Within DFT-PBEsol, hexagonal AlNiHf [P-62m] is found to have an average DOS within approximately ±0.2 eV of the Fermi level of 0.423 states/eV per atom.
Within DFT-PBEsol, the D019 AlLa3(0001) surface (d_slab = 10.7 Å) is found to have an average DOS within approximately ±0.2 eV of the Fermi level of 1.091 states/eV per atom.
A (110) film of MgYPdAu (about 12 Å thick, with Cu for the outermost Au) was studied in vdW-DF3-opt2, where its average DOS within approximately ±0.2 eV of the Fermi level equals 0.600 states/eV per atom.
A (110) film of MgSc3Pd2 (about 12 Å thick, with Cd for the outermost Mg) was studied in vdW-DF-C09, where its average DOS within approximately ±0.2 eV of the Fermi level equals 0.881 states/eV per atom.
Within DFT-r2SCAN, the (0001) surface of BaPb3 [R-3m] (5.7 Å film) (remark: doubtful) is found to have an average DOS within approximately ±0.2 eV of the Fermi level of 0.492 states/eV per atom.
Within r2SCAN+D3(BJ)-ATM, a 2D sheet of monoclinic Nb2PdS4Se2 [C2/m] (2L) is found to have an average DOS within approximately ±0.2 eV of the Fermi level of 0.166 states/eV per atom.
Within rVV10, monoclinic NiPtSb4 [P2/m] is found to have an average DOS within approximately ±0.2 eV of the Fermi level of 0.368 states/eV per atom.
Within DFT-r2SCAN, the tetragonal Al4Fe5W(101) surface [P4/mmm] (d_slab = 5.6 Å) is found to have an average DOS within approximately ±0.2 eV of the Fermi level of 0.568 states/eV per atom, a degree of spin polarisation around EF of -6.23 % and a highest spin magnetic moment among all atomic sites of 3.063 μ_B.
A (10-10) film of Ca2YGa6 (about 13 Å thick ({11-20} on the underlying hexagonal axes), with Sr for the outermost Ca) was studied in HSE12s+SOC, where its average DOS within approximately ±0.2 eV of the Fermi level equals 0.427 states/eV per atom.
Within DFT (LDA), a slab model of the (001) surface of BiSc3Te2 (ca. 12 Å thick, in the ordered crystal's own setting) is found to have an average DOS within approximately ±0.2 eV of the Fermi level of 0.801 states/eV per atom.
Within DFT (LDA), the hexagonal Al3Ir(0001) surface [P63/mmc] (d_slab = 7.7 Å) is found to have an average DOS within approximately ±0.2 eV of the Fermi level of 0.650 states/eV per atom.
the orthorhombic Ni3PtCo2(010) surface [Amm2] (d_slab = 5.1 Å) was studied in DFT-HSE06 (remark: doubtful: the run may have ended in a false, metastable or unconverged electronic or spin state), where its average DOS within approximately ±0.2 eV of the Fermi level equals 0.213 states/eV per atom, its degree of spin polarisation around EF equals -1.09 % and its highest spin magnetic moment among all atomic sites equals 2.318 μ_B.